Calculations on rutile TiO2 with 1 B_Ti and 1 H_i per 16-f.u. cell (most stable configuration found, cell and ions fully relaxed, P1 symmetry, ideal rutile axes (a ≤ b)) with PBEsol on r2SCAN+rVV10 geometries (remark: not checked against measurements; the rutile cell can't hold a distortion that may lower it) yield a mean Born effective charge of Ti along a of 5.94 e, a mean Born effective charge of Ti along b of 6.05 e, a mean Born effective charge of Ti along c of 7.22 e, a mean Born effective charge of B along a of 3.18 e, a mean Born effective charge of B along b of 1.50 e and a mean Born effective charge of B along c of 3.82 e.

With DD-PBE0 on HSE06 geometries, we obtain for Pb on Hf's site in monoclinic HfO2 [P21/c] (charge +1, spin 1/2, about C1 symmetry, nucleus: O with 2 Hf at 2.14 to 2.17 Å and 1 Pb at 2.35 Å, with the most spin) an isotropic ¹⁷O hyperfine coupling a of -40.6 MHz, an axial ¹⁷O hyperfine coupling b (A∥ = a + 2b) of -115 MHz, a quadrupole coupling eQVzz/h of ¹⁷O of -13.2 MHz and a net spin on the atom (in its Voronoi cell) of 0.776 electrons.